Computed values

tetragonal ruthenium sesquisilicide by DFT (r2SCAN) -> lattice parameter a 5.572 Å, c-axis lattice parameter 8.864 Å, D_calc 6.913 g cm⁻³, avg. NN distance r_NN 2.328 Å, average distance from Ru to its 6 nearest neighbors 2.443 Å [experiment: a = 5.52 Å (tetragonal), density = 6.96 g/cm³ (tetragonal, 300 K)]
Sn2In3Ca3 (space group Cmcm, No. 63) by DFT (r2SCAN) -> lattice parameter a 4.704 Å, lattice constant b 11.72 Å, c-axis lattice parameter 16.58 Å, D_calc 5.102 g cm⁻³, avg. NN distance r_NN 3.078 Å, shortest interatomic contact 2.951 Å
Sc2IrCu (space group Fm-3m), Zr substituting for Sc, 1 in 16 by DFT (r2SCAN) -> lattice parameter a 6.453 Å, mean distance between the dopant and its 8 nearest neighbours 2.781 Å, ΔV/V (per-atom volumes) 0.463 %
Y6CoCu5 (space group C2/m), Li substituting for Cu (site 2 of 3), 1 in 10 by DFT (r2SCAN) -> lattice parameter a 8.456 Å, lattice constant b 14.63 Å, c-axis lattice parameter 4.891 Å, mean distance between the dopant and its 8 nearest neighbours 3.048 Å, ΔV/V (per-atom volumes) 1.109 %
Zn2PtBa2 (space group C2/m, No. 12), Au incorporated on the Pt sublattice (Au_Pt), sublattice concentration 1/6 by DFT (r2SCAN) -> lattice parameter a 12.11 Å, lattice constant b 4.411 Å, c-axis lattice parameter 12.29 Å, mean distance between the dopant and its 3 nearest neighbours 2.675 Å, ΔV/V (per-atom volumes) 0.557 %
ZnPS3 (space group P-1, No. 2) by HSE06+D3 -> lattice parameter a 5.969 Å, lattice constant b 6.090 Å, c-axis lattice parameter 7.366 Å, D_calc 2.973 g cm⁻³, avg. NN distance r_NN 2.069 Å, average layer-to-layer distance 6.724 Å [experiment: ZnPS3 (monoclinic, C2/m): density = 3.24 g/cm³ (calculated from X-ray cell)]
BaLa2Se3 (space group P-3m1), Te substituting for Se (next to 3 Ba and 3 La), 1 in 12 by DFT (r2SCAN) -> lattice parameter a 4.431 Å, c-axis lattice parameter 11.03 Å, mean distance between the dopant and its 6 nearest neighbours 3.295 Å, ΔV/V (per-atom volumes) 1.698 %
Ge2PtSe2Te2, Bi incorporated on the Ge sublattice (Bi_Ge) in a sheet, sublattice concentration 1/10 by DFT (r2SCAN) -> lattice parameter a 3.860 Å, lattice constant b 11.55 Å, thickness excluding van der Waals radii 6.535 Å, mean distance between the dopant and its 4 nearest neighbours 2.822 Å, per-atom area change ΔA/A_0 2.104 %
D022 TaAl3 (space group I4/mmm), Re substituting for Ta, 1 in 9 by DFT (r2SCAN) -> lattice parameter a 3.832 Å, c-axis lattice parameter 8.448 Å, mean distance between the dopant and its 12 nearest neighbours 2.788 Å, ΔV/V (per-atom volumes) -0.867 %
Zn3Ni2Sr (space group P6/mmm, No. 191), Fe incorporated on the Ni sublattice (Fe_Ni), sublattice concentration 1/12 by DFT (r2SCAN) -> lattice parameter a 5.428 Å, c-axis lattice parameter 3.874 Å, mean distance between the dopant and its 6 nearest neighbours 2.537 Å, ΔV/V (per-atom volumes) 0.626 %
La8As3PSe4 (space group R-3m, No. 166), Br incorporated on the Se sublattice (Br_Se) (site 1 of 2), sublattice concentration 1/8 by DFT (r2SCAN) -> lattice parameter a 8.669 Å, c-axis lattice parameter 21.40 Å, mean distance between the dopant and its 6 nearest neighbours 3.243 Å, ΔV/V (per-atom volumes) 0.291 %
CdSr2Sb2 (space group Cmc21, No. 36) by hybrid DFT (HSE06) -> lattice parameter a 4.769 Å, lattice constant b 17.94 Å, c-axis lattice parameter 7.971 Å, D_calc 5.174 g cm⁻³, avg. NN distance r_NN 3.068 Å, shortest interatomic contact 2.873 Å
Ga2S2Te (space group I41md, No. 109), Cl incorporated on the S sublattice (Cl_S), sublattice concentration 1/12 by DFT (r2SCAN) -> lattice parameter a 7.163 Å, c-axis lattice parameter 10.31 Å, mean distance between the dopant and its 3 nearest neighbours 2.874 Å, ΔV/V (per-atom volumes) 1.491 %
RhNiF6 (space group R-3, No. 148) by DFT (r2SCAN) -> lattice parameter a 4.916 Å, c-axis lattice parameter 13.47 Å
barium hexafluorosilicate (space group Fm-3m, No. 225) by DFT (r2SCAN) -> lattice parameter a 8.567 Å
Ga3InN4 (space group Pmm2, No. 25) by DFT (r2SCAN) -> lattice parameter a 3.256 Å, lattice constant b 6.553 Å, c-axis lattice parameter 4.622 Å
CoNbSi (space group P4/nmm, No. 129), In incorporated on the Si sublattice (In_Si), sublattice concentration 1/8 by DFT (r2SCAN) -> lattice parameter a 3.637 Å, c-axis lattice parameter 6.245 Å, mean distance between the dopant and its 4 nearest neighbours 2.493 Å, ΔV/V (per-atom volumes) 3.114 %
Zn2Ta3N (space group P4132, No. 213), Zr incorporated on the Ta sublattice (Zr_Ta), sublattice concentration 1/12 by DFT (r2SCAN) -> lattice parameter a 6.980 Å, mean distance between the dopant and its 2 nearest neighbours 2.231 Å, ΔV/V (per-atom volumes) 1.234 %
Al3PtY3Ge2 (space group P-62m, No. 189) by DFT (r2SCAN) -> lattice parameter a 6.971 Å, c-axis lattice parameter 4.230 Å
Fe3Ni13 (space group P-6m2), Co substituting for Ni (next to 12 Ni), 1 in 39 by DFT-PBEsol -> lattice parameter a 4.927 Å, c-axis lattice parameter 8.030 Å, mean distance between the dopant and its 12 nearest neighbours 2.455 Å, ΔV/V (per-atom volumes) 0.045 %
eta-carbide-type Cu2Ti4O, H incorporated on the O sublattice (H_O), sublattice concentration 1/4 by DFT (r2SCAN) -> lattice parameter a 11.41 Å, mean distance between the dopant and its 6 nearest neighbours 2.162 Å, ΔV/V (per-atom volumes) 0.500 %
CrW4Ta3 (space group P4/mmm, No. 123), vanadium incorporated on the W sublattice (14-fold site), sublattice concentration 1/16 by DFT (r2SCAN) -> lattice parameter a 3.167 Å, c-axis lattice parameter 12.73 Å, mean distance between the dopant and its 14 nearest neighbours 2.896 Å, ΔV/V (per-atom volumes) -0.408 %
rock salt ytterbium phosphide by DFT (r2SCAN) -> lattice parameter a 5.601 Å [experiment: a = 5.555 Å (NaCl type)]
Co2Se3 (space group R-3c) by DFT-PBEsol -> lattice parameter a 5.969 Å, c-axis lattice parameter 15.45 Å, D_calc 7.413 g cm⁻³, avg. NN distance r_NN 2.313 Å, shortest interatomic contact 2.313 Å
Ag2TeS2Se (space group Cmc21) by DFT (r2SCAN) -> lattice parameter a 11.42 Å, lattice constant b 8.648 Å, c-axis lattice parameter 6.523 Å
Pd5Ti3 (space group P4/mmm, No. 123), Y incorporated on the Pd sublattice (Y_Pd) (next to 5 Pd and 5 Ti), sublattice concentration 1/20 by DFT (r2SCAN) -> lattice parameter a 3.301 Å, c-axis lattice parameter 11.60 Å, mean distance between the dopant and its 10 nearest neighbours 2.935 Å, ΔV/V (per-atom volumes) 2.922 %
CoRuMoTi3 (space group P4mm, No. 99), Nb incorporated on the Mo sublattice (Nb_Mo), sublattice concentration 1/4 by DFT (r2SCAN) -> lattice parameter a 3.064 Å, c-axis lattice parameter 9.253 Å, mean distance between the dopant and its 8 nearest neighbours 2.734 Å, ΔV/V (per-atom volumes) 0.817 %
Mg2C3 (space group Pnnm), Ni substituting for C (2-fold site), 1 in 24 by DFT (r2SCAN) -> lattice parameter a 5.340 Å, lattice constant b 6.466 Å, c-axis lattice parameter 3.715 Å, mean distance between the dopant and its 2 nearest neighbours 1.695 Å, ΔV/V (per-atom volumes) 2.426 %
wolframite-type nickel molybdate (space group P2/c, No. 13) by DFT (r2SCAN) (remark: not the ground state) -> lattice parameter a 4.571 Å, lattice constant b 5.667 Å, c-axis lattice parameter 4.858 Å
Ta3Hf2 (space group C2/m, No. 12) by DFT (r2SCAN) -> lattice parameter a 13.91 Å, lattice constant b 4.782 Å, c-axis lattice parameter 2.952 Å, D_calc 15.26 g cm⁻³, avg. NN distance r_NN 2.872 Å, lattice parameter β (conventional cell) 94.63 deg
GaMg2Ba2 (space group P-1, No. 2), Al incorporated on the Ga sublattice (Al_Ga), sublattice concentration 1/6 by DFT (r2SCAN) -> lattice parameter a 7.106 Å, lattice constant b 7.110 Å, c-axis lattice parameter 8.058 Å, mean distance between the dopant and its 4 nearest neighbours 2.940 Å, ΔV/V (per-atom volumes) 0.601 %
ZnCd5S3Se3 (space group Pm, No. 6) by DFT (r2SCAN) -> lattice parameter a 7.269 Å, lattice constant b 4.168 Å, c-axis lattice parameter 10.29 Å